{"compound": "Au2HgSiS3Se", "space_group": "Cm", "method": "DFT (PBEsol)", "remark": "without LO-TO splitting", "highest phonon wavenumber at q = 0 (without LO–TO splitting) [cm⁻¹]": 494}
{"compound": "La6C2InSb", "space_group": "Fm-3m", "method": "DFT (PBEsol)", "remark": "without LO-TO splitting", "highest phonon wavenumber at q = 0 (without LO–TO splitting) [cm⁻¹]": 378}
{"compound": "MgPd2Ag", "space_group": "F-43m", "method": "HSE06 hybrid DFT", "remark": "without LO-TO splitting", "highest phonon wavenumber at q = 0 (without LO–TO splitting) [cm⁻¹]": 230}
{"compound": "Hg2Zn3S5", "space_group": "R3m", "method": "Stillinger-Weber (force field)", "remark": "without LO-TO splitting", "highest phonon wavenumber at q = 0 (without LO–TO splitting) [cm⁻¹]": 454}
{"compound": "Al8PAs4Sb3", "space_group": "R3m", "method": "PET-MAD-S 1.6 (machine-learned potential)", "remark": "without LO-TO splitting", "highest phonon wavenumber at q = 0 (without LO–TO splitting) [cm⁻¹]": 430}
{"compound": "Pt4NiHg", "space_group": "P4/mmm", "method": "MACE-MPA-0 (machine-learned potential)", "remark": "without LO-TO splitting", "highest phonon wavenumber at q = 0 (without LO–TO splitting) [cm⁻¹]": 213}
{"compound": "Cd6HgS3Te4", "space_group": "R3m", "method": "PET-MAD-S 1.6 (machine-learned potential)", "remark": "without LO-TO splitting", "highest phonon wavenumber at q = 0 (without LO–TO splitting) [cm⁻¹]": 281}
{"compound": "Nb2MoIr", "space_group": "P4/mmm", "method": "DFT (PBEsol)", "remark": "without LO-TO splitting", "highest phonon wavenumber at q = 0 (without LO–TO splitting) [cm⁻¹]": 233}
{"compound": "Ga5SiTe4", "space_group": "I4/m", "method": "DFT (PBEsol)", "remark": "without LO-TO splitting", "highest phonon wavenumber at q = 0 (without LO–TO splitting) [cm⁻¹]": 325}
{"compound": "ZrFeBC", "space_group": "P4/nmm", "method": "MACE-MPA-0 (machine-learned potential)", "remark": "not the ground state; without LO-TO splitting", "highest phonon wavenumber at q = 0 (without LO–TO splitting) [cm⁻¹]": 913}
{"compound": "MgLa2Zn3Al4", "space_group": "P-4m2", "method": "PET-OMAD-S (machine-learned potential)", "remark": "without LO-TO splitting", "highest phonon wavenumber at q = 0 (without LO–TO splitting) [cm⁻¹]": 327}
{"compound": "Ag6Si", "space_group": "P4/mmm", "method": "BEEF-vdW", "remark": "without LO-TO splitting", "highest phonon wavenumber at q = 0 (without LO–TO splitting) [cm⁻¹]": 251}